DFT results

Calculations on PbCs₂F₈ (C2/m) with r2SCAN yield a Vzz(Cs) of -2.90 ×10²¹ V/m², a η of the EFG at Cs of 0.40, a Cs quadrupolar coupling magnitude of 0.241 MHz, a max. NQR freq. (Cs) of 0.051 MHz, a Vzz(Pb) of -6.93 ×10²¹ V/m² and a η of the EFG at Pb of 0.48. With r2SCAN, we obtain for Mo₂NbTi (Fm3̄m) a real part ε1 of the complex permittivity for 633 nm light of -2.4 and an ε2 at 633 nm of 19. Calculations on Tl3YNp2Se6 (C2/m) with r2SCAN+rVV10 yield a site-resolved magnetic moment (Np) of 3.71 μ_B. Calculations on PtRh₆Ba₃B₂ (R3̄m) with r2SCAN yield a Rh–B nearest-neighbor distance of 2.17 Å, a Rh–Pt nearest-neighbor distance of 2.85 Å, a Ba–Rh nearest-neighbor distance of 3.17 Å and a Ba–Pt nearest-neighbor distance of 3.30 Å.